amorphous SiO2 with 4.1 OH per 100 Å² of surface, reaction [C4H9O3P]H* + MoF6 → [C4H9O3P]MoF5* + HF at a full inhibitor layer of butylphosphonic acid (bound by BuPO3H2 + OH* → PC4H10O3* + H2O; 3.4 per nm²), at a gas pressure of 10 Pa, in a 1.45 nm² simulation cell by transition-state theory on r²SCAN+rVV10 (remark: not checked against measurements; from a constrained structure, not a true saddle; one patch of a glass that a learned potential made; the products lie above the transition state; the slab has a lower form; the top may be a constrained point on the way into the layer; with estimated vibrations) => activation energy of the reaction from the adsorbed state, from the local Arrhenius slope at 400 °C 1.03 eV, base-10 logarithm of the Arrhenius A factor for reaction from the adsorbed precursor state in s⁻¹ at 400 °C 13.2, log10 of the forward rate constant from the adsorbed state (s⁻¹) at 400 °C 5.6, log10 of the fraction of impinging molecules that react at 400 °C -4.9
clean Ru(0001) surface, reaction HfI4 → HfI3* + I* at a full inhibitor layer of acetic acid (bound by AcOH → C2H3O2* + ½ H2; 7.6 per nm²), less one molecule per cell,, at a gas pressure of 10 Pa, in a 1.57 nm² simulation cell by transition-state theory on r²SCAN+rVV10 (remark: not checked against measurements; from a constrained structure, not a true saddle; the top may be a constrained point on the way into the layer; with estimated vibrations) => activation energy of the reaction from the adsorbed state, from the local Arrhenius slope at 250 °C 0.46 eV, base-10 logarithm of the Arrhenius A factor for reaction from the adsorbed precursor state in s⁻¹ at 250 °C 13.4, log10 of the forward rate constant from the adsorbed state (s⁻¹) at 250 °C 8.9, lg(k_rev/s⁻¹), T = 250 °C -8.3, log10 of the fraction of impinging molecules that react at 250 °C -5.5